Crystal & System & Functional & Remark & (0/-1) charge transition level above the VBM of monoclinic HfO$_{2}$ [eV] \\
\hline
Hf on Si's site near the interface of monoclinic HfO2(001) on amorphous SiO2 & site in the amorphous SiO$_{2}$ film, 0.9 Å off interface 2, CN = 4 (O) & HISS & one site in one model; the same calculation in HSE06 missed its lab check & 6.25 \\